Simulation summary

Al-terminated Ni2Al3(10-11): AlH2(N(CH3)2)* -> AlH(N(CH3)2)* + H*
functional: RPBE//rev-vdW-DF2
remark: this method puts whole depositions too far uphill
energy change of the surface reaction, each species adsorbed on its own: 0.08 eV

surface step CH3OH* → CH3* + OH* on Rh (111) precovered by 1.9 (Cp) per nm², slab cell with a surface area of 1.57 nm²
functional: RPBE//rev-vdW-DF2
remark: not checked against measurements
energy change of the surface reaction, each species adsorbed on its own: 0.16 eV

reaction Pt(CH3)2(cod)* + O* → Pt(cyclo[CH2CH2CHCHCH2CHCHCH])(CH3)2* + OH* on Pt(111), cod: 1,5-cyclooctadiene
functional: rev-vdW-DF2
remark: this method puts whole depositions too far uphill; an adsorbate's ring lies on the surface, and has nearly left its metal
energy change of the surface reaction, each species adsorbed on its own: -0.44 eV

the reaction Si3H8* → SiH3SiHSiH3* + H* on Ni/Si-terminated NiSi(111) precovered with 1.7 CH2CHCH2 per nm², 1.16 nm² cell
functional: rev-vdW-DF2
remark: not checked against measurements
energy change of the surface reaction, each species adsorbed on its own: -1.30 eV

ZrSiO4 glass, reaction Si-O + NH3 → Si-NH2 + H-O of one molecule with one Si-O bond, attack at Si with 4 O nearest neighbors, breaking a typical 1.68 Å bond to O, which has 2 Si and 1 Zr neighbors and bond angles of 87° and 123° with that bond
functional: r²SCAN on r²SCAN+rVV10 geometries
remark: the same calculation in r2SCAN+rVV10 missed its lab check on reaction energies; a learned potential made the glass; other bonds change too; the search is unsure in glasses with a metal
ΔrE relative to the infinitely separated molecule and glass, negative if exoergic: 1.25 eV

N(CH3)2(ads) → CH3NCH2(ads) + H(ads) on TaSi2(10-12) (Si termination, Si precoverage 11.8 nm⁻²), slab cell with a surface area of 1.53 nm²
functional: rev-vdW-DF2
remark: not checked against measurements
energy change of the surface reaction, each species adsorbed on its own: -0.25 eV

Ir(CH2CHCH2)(a) → Ir(CH2CCH2)(a) + H(a) on the Ir(111) surface with a preadsorbed nitrogen density of 5.8 atoms/nm², slab cell with a surface area of 1.03 nm²
functional: r²SCAN+rVV10//rev-vdW-DF2
remark: this method puts whole depositions too far uphill
energy change of the surface reaction, each species adsorbed on its own: 1.17 eV

CoCl2(10-14) surface, ligand transfer Cl* + Al(CH3)3 → CH3* + AlCl(CH3)2, which hands CH3 to a top Co atom (originally bonded to 5 Cl), 1.49 nm² slab cell
functional: rev-vdW-DF2//r²SCAN+rVV10
remark: not checked against measurements; its electronic state is in doubt
E(adsorbed products) − E(separated reactants): -1.25 eV
E_des of the gaseous product: 1.63 eV

reaction Ni(CH2CHCH2)(Cp)* + H* → Ni(CH2CHCH2)* + CpH* on Al-terminated NiAl(100)
functional: rev-vdW-DF2
remark: this method puts whole depositions too far uphill
energy change of the surface reaction, each species adsorbed on its own: -1.14 eV

H transfer from adsorbed SiH3N(C(CH3)(NCH(CH3)2))(CH(CH3)2) to the Co/Si-terminated CoSi2(110) surface (forming SiH2N(C(CH3)(NCH(CH3)2))(CH(CH3)2)* and H*)
functional: r²SCAN+rVV10//rev-vdW-DF2
remark: not checked against measurements; a lower, chelated state may have been missed
energy change of the surface reaction, each species adsorbed on its own: -1.72 eV

Ni(tmeda)Cl2* + Si* → Ni(tmeda)Cl* + SiCl* on Ni(111), tmeda: tetramethylethylenediamine
functional: optB88-vdW//rev-vdW-DF2
remark: this method puts whole depositions too far uphill
energy change of the surface reaction, each species adsorbed on its own: -1.11 eV

RuAl(110) with 1.0 Cl per nm² on its terrace, etch step *RuCl + *Cl → RuCl2(g) (the Ru is an adatom, and takes Cl from the terrace), 1.00 nm² slab cell
functional: rev-vdW-DF2//r²SCAN+rVV10
remark: not checked against measurements; its electronic state is in doubt; r2SCAN+rVV10's magnetism here may be an artefact
reaction energy to the adsorbed products, before desorption: 0.30 eV

GeSe glass, reaction Ge-Se + HCl → Ge-Cl + H-Se of one molecule with one Ge-Se bond, at one 2.48 Å bond picked for a low product, with the attacked Ge bonded to 2 Se and 2 Ge, and the leaving Se to 2 Ge at an angle of 86° to the bond
functional: rev-vdW-DF2 on r²SCAN+rVV10 geometries
remark: the same calculation in r2SCAN+rVV10 missed its lab check on reaction energies; a learned potential made the glass; other bonds change too; the molecule splits at another bond first
ΔrE relative to the infinitely separated molecule and glass, negative if exoergic: -0.05 eV

the reaction Ru(C2H5)Cp(CO)2* + O* → Ru(C2H5)Cp(CO)* + CO2* on Ru(10-11)
functional: RPBE//rev-vdW-DF2
remark: this method puts whole depositions too far uphill; a bond is so stretched that an adsorbate may be little more than its pieces
energy change of the surface reaction, each species adsorbed on its own: 0.00 eV

SiH3SiH2(ads) → SiH3(ads) + SiH2(ads) on HfSi(210) (Si termination, cell axes b < c < a)
functional: RPBE//rev-vdW-DF2
remark: not checked against measurements; an adsorbate has partly split
energy change of the surface reaction, each species adsorbed on its own: 0.24 eV

H/Ge(100)-(2×1) with H-Ge-Ge-H dimers, etch step (*Ge)2(*GeH)Ge• + Cl2(g) → (*Ge)2(*GeH)GeCl + Cl(g) (the dangling bond taking Cl from Cl2), A_cell = 1.28 nm²
functional: r²SCAN+rVV10
remark: not checked against measurements; other bonds change too; without the halogen atom's spin-orbit coupling
E_rxn (non-interacting products minus non-interacting reactants): -1.22 eV
final-state energy relative to the separated reactants (products still adsorbed): -2.86 eV

h-La2O3(0001), bare, etch step F2(g) → F (on 2 La and 1 O) + F (on 3 La), with the surface's La-O formed (F2 breaking its F-F bond), A_cell = 1.20 nm²
functional: HSE06-D3(BJ)//r²SCAN+rVV10
remark: not checked against measurements
E(product) − E(separated reactants): -2.95 eV

Co(tmeda)(CH3)Cl* + H* → Co(tmeda)Cl* + CH4* on Co(0001), tmeda: tetramethylethylenediamine
functional: optB88-vdW//rev-vdW-DF2
remark: this method puts whole depositions too far uphill; a pose with a barely broken bond is lower
energy change of the surface reaction, each species adsorbed on its own: -0.56 eV

hydroxylated m-ZrO2(-111) slab carrying 4.5 bridging OH groups per square nanometre, reaction O-H* + AlMe2(OiPr) → O-AlMe(OiPr)* + CH4 (first ligand exchange), A_cell = 1.33 nm²
functional: r²SCAN+rVV10
remark: not checked against measurements
E_rxn (non-interacting reactants to non-interacting products): -4.06 eV
overall reaction energy at the most favourable site found (isolated reactants → isolated products): -4.13 eV
energy change on going from infinitely separated reactants to surface-bound products, before any desorb: -4.19 eV
gaseous product desorption energy: 0.13 eV

F/Si(100)-(2×1) with F-Si-Si-F dimers, etch step (*Si)2SiF2 + Cl2(g) → (*Si)SiClF2 + *SiCl (Cl2 breaking the Si-Si back bond; once the site has reacted with 1 F2), A_cell = 1.18 nm²
functional: HSE06-D3(BJ)//r²SCAN+rVV10 with a ωB97M-V cluster correction
remark: not checked against measurements; the molecule's second half may instead land elsewhere or escape
E(product) − E(separated reactants): -2.66 eV

dissociation of SiI2OH* into SiIOH* and I* on Si-terminated hexagonal MoSi2(10-11)
functional: RPBE//rev-vdW-DF2
remark: not checked against measurements; the surface itself rearranges
energy change of the surface reaction, each species adsorbed on its own: -0.53 eV

hydroxylated α-cristobalite SiO2(101) with 4.9 single silanols per nm², etch step (*O)3Si(OH) + HF(g) + NH3(g) → (*O)2SiF(OH) + *OH + NH3(g) (HF breaking the Si-O back bond, with NH3 as the proton's relay), 1.63 nm² slab cell
functional: rev-vdW-DF2//r²SCAN+rVV10
remark: not checked against measurements
energy of the separated products relative to the separated reactants: 0.10 eV
overall reaction energy at the most favorable site found, separated reactants to separated products: -0.42 eV

reaction Zr(cyclo[CCHCHCHCH])(Cp)* → Zr(Cp)* + cyclo[CCHCHCHCH]* on Al-terminated D023-ZrAl3(110)
functional: optB88-vdW//rev-vdW-DF2
remark: this method puts whole depositions too far uphill; an adsorbate's ring lies on the surface, and has nearly left its metal
energy change of the surface reaction, each species adsorbed on its own: 0.14 eV

elementary step Si2H6(ads) + Cl(ads) → SiH3SiH2(ads) + HCl(ads) on Si-terminated NiSi2(111) at a precoverage of 8.7 Cl nm⁻², slab cell with a surface area of 1.15 nm²
functional: r²SCAN+rVV10//rev-vdW-DF2
remark: not checked against measurements; the surface itself rearranges; the layer rearranges into a higher form than its reference, and a lower one may exist
energy change of the surface reaction, each species adsorbed on its own: 0.60 eV

N(CH3)2(ads) → CH3NCH2(ads) + H(ads) on Al/Cu-terminated θ-CuAl2(101)
functional: RPBE//rev-vdW-DF2
remark: not checked against measurements
energy change of the surface reaction, each species adsorbed on its own: 0.62 eV

reaction SiH2Cl2* → SiH2Cl* + Cl* on Si-terminated PtSi(011) (axes b < a < c) precovered with 6.3 Cl per nm², slab cell with a surface area of 1.58 nm²
functional: rev-vdW-DF2
remark: not checked against measurements; the surface itself rearranges; the layer rearranges into a higher form than its reference, and a lower one may exist
energy change of the surface reaction, each species adsorbed on its own: 0.69 eV

porous organosilicate glass (SiCOH) with two methyl groups to three Si (modelled as Si27C18O45H54), reaction Si-O + H2S → Si-SH + H-O of one molecule with one Si-O bond, lowest found in a search over such bonds
functional: rev-vdW-DF2 on r²SCAN+rVV10 geometries
remark: the same calculation in r2SCAN+rVV10 missed its lab check on reaction energies; the glass is a bond-switching model
ΔrE relative to the infinitely separated molecule and glass, negative if exoergic: 0.11 eV

otherwise clean (110)-oriented InAs surface, reaction H* + H* → H2(g) (recombinative desorption) at two top atoms that face each other across a trough (In-H and As-H), in-plane supercell area 1.57 nm²
functional: RPBE//r²SCAN+rVV10
remark: not checked against measurements
energy change of reaction, final state = separated products: -0.66 eV
reaction energy to the adsorbed products, before desorption: -0.62 eV
product desorption energy: -0.04 eV

the reaction SiH3CH3* → CH3* + SiH3* on Si/Ti-terminated C54-TiSi2(131) (axes a < b < c)
functional: optB88-vdW//rev-vdW-DF2
remark: not checked against measurements
energy change of the surface reaction, each species adsorbed on its own: -0.34 eV

the reaction cyclo[CH2CH2CH2CH2CH2CH2CHCH]* → cyclo[CH2CH2CH2CHCH2CH2CHCH]* + H* on Al/Cu-terminated η2-CuAl(001) (axes b < c < a)
functional: r²SCAN+rVV10//rev-vdW-DF2
remark: not checked against measurements
energy change of the surface reaction, each species adsorbed on its own: 0.55 eV

surface reaction CH3CH2OH* → CH2CH2OH* + H* over Mo(110) in the presence of 2.3 adsorbed acac groups per nm², 1.75 nm² cell, acac: acetylacetonate
functional: rev-vdW-DF2
remark: not checked against measurements; the layer has a lower arrangement that the search missed
energy change of the surface reaction, each species adsorbed on its own: -0.13 eV

InGaZnO4 glass, reaction Ga-O + H2O → Ga-OH + H-O of one molecule with one Ga-O bond, attack at Ga with 4 O nearest neighbors, breaking a typical 1.84 Å bond to O, which has 2 Ga and 1 Zn neighbors and bond angles of 115° and 122° with that bond
functional: rev-vdW-DF2 on r²SCAN+rVV10 geometries
remark: the same calculation in r2SCAN+rVV10 missed its lab check on reaction energies; a learned potential made the glass; other bonds change too; the search is unsure in glasses with a metal; the attacked bond doesn't fully break
ΔrE relative to the infinitely separated molecule and glass, negative if exoergic: 1.14 eV